{"formula": "ZnCd3Ge4N8", "sg": "P1", "xc": "r2SCAN", "remark": "doubtful", "hole conductivity effective mass (directional harmonic mean) [m_e]": 1.292}
{"formula": "U2Co3Si", "sg": "#194", "case": "(10-10) facet, 8.7 Å thick film", "xc": "LDA", "density of states within about 0.2 eV of the Fermi energy [states/eV per atom]": 1.700, "electron spin polarization in an energy window around E_F [%]": 14.03, "maximum spin magnetic moment on a single atom [μB]": 1.113}